DFT results

ZnMnMo3O8 in P63mc by r2SCAN+U → average volume per atom 11.3 Å³/atom
monoclinic Ca<sub>2</sub>Tm<sub>2</sub>Cu<sub>5</sub>O<sub>10</sub> in P2<sub>1</sub>/c by r2SCAN+U → average volume per atom 11.9 Å³/atom
rhombohedral CsYTe<sub>2</sub> in R-3m, temperature: 900, bands: hse06, carriers: holes, doping: 19 by r2SCAN's bands fitted to HSE06's (with spin-orbit coupling) → HSE06 band gap of the underlying bands, including spin–orbit coupling 1.72 eV
rhombohedral Mg<sub>4</sub>Se<sub>3</sub>S in R3m by r2SCAN+rVV10 → LTC in the direction of easiest heat flow at room temperature from the phonon Boltzmann equation at the r2SCAN level 18.15 W/mK
monoclinic BaGeAs<sub>8</sub>O<sub>12</sub>F<sub>6</sub> (001) in P2/m by DFT (r2SCAN) → surface energy σ 0.01 J m-2
orthorhombic CoFe<sub>2</sub>TeSe<sub>2</sub> in Pmmn by DFT (r2SCAN) → crystallographic density D<sub>x</sub> 5.36 g cm⁻³, E<sub>hull</sub> (compound itself excluded from the hull) 50 meV atom⁻¹, cohesive energy (E<sub>coh</sub>) 3.84 eV atom⁻¹
monoclinic YScTe<sub>2</sub>Se<sub>2</sub> in P2<sub>1</sub>/c, temperature: 600, bands: hse06, carriers: electrons, doping: 19 by AMSET without the carriers' screening of phonons (r2SCAN's bands fitted to HSE06's, with spin-orbit coupling) → n-type Seebeck coefficient S (10¹⁹ cm⁻³, 600 K, AMSET) -432 μV/K
monoclinic LiCuO<sub>2</sub> in C2/m, temperature: 300, mass of: Li, mass: 23.0 by Boltzmann equation in PET-MAD, on a structure that the potential relaxed and DFT didn't, with Li's mass set to 23 → wave-like tunneling fraction of κ<sub>L</sub> at room temperature from the Boltzmann transport equation with a machine learning potential and one element's atomic mass altered 3.55 %, four-phonon scattering fraction for heat-carrying phonons at room temperature (BTE, MLIP, one element's mass changed) 26.0 %, mean free path above which phonons carry half of the heat at room temperature (Boltzmann transport equation, machine-learned potential, altered mass for one element) 8.6 nm, lattice thermal conductivity along the a axis at room temperature from the Boltzmann transport equation using a machine learning interatomic potential, with the mass of one element altered 3.38 W/mK, κ<sub>L</sub> along b at room temperature (BTE, MLIP, one element's mass modified) 21.16 W/mK, lattice thermal conductivity along the c axis at room temperature (BTE, machine-learning potential) with the atomic mass of one element changed 4.36 W/mK